Calculated properties

GaHfMgZn (Pmmm), +0.75% biaxial strain in the (010) plane | AM05 | volume: 17 A^3/atom
Al₂BN₄Sc (Pm) | PET-MAD-S 1.6 (machine-learned potential) | volume: 10 A^3/atom
ordered Sn₀.₁Si₀.₇Ge₀.₂ (Cm) | PET-OMAD-S (machine-learned potential) | volume: 22 A^3/atom
ordered InP₀.₂As₀.₈ (I4̄m2), -1.2% biaxial strain in the (001) plane | SOGGA11 | volume: 28 A^3/atom
BaRaTe₆ (P4̄) | PBEsol | volume: 34 A^3/atom
ordered Cs₁.₅Rb₀.₅S (P4̄m2), at 0.5 GPa | MS2 | volume: 42 A^3/atom
Sn2GeSi (C2), +1.2% uniaxial strain along [100] | GFN1-xTB (tight binding) | volume: 28 A^3/atom
ordered Sc₀.₂₅Ga₀.₂₅Al₀.₅N (Pm), at 8 GPa | r2SCAN | volume: 11 A^3/atom
CGaNbTi (P3̄m1) | optB88-vdW | volume: 14 A^3/atom
RhScTi (P4/nmm) | r2SCAN | volume: 18 A^3/atom
LaRh₂Y (Pm) | N12 | volume: 22 A^3/atom
CsHSe (P21/m) | LDA | volume: 29 A^3/atom
ZnCdAs2P2 (P1) | HSE06 | volume: 22 A^3/atom
Ag₄Au (I4/m), at 5 GPa | HSE06 | volume: 17 A^3/atom
Cd₂MgSe₃ (Cmc2₁), -2% biaxial strain in the (001) plane | PET-OMAD-S (machine-learned potential) | volume: 27 A^3/atom
Bi₂CaCdK₂ (P4̄m2) | r2SCAN | volume: 36 A^3/atom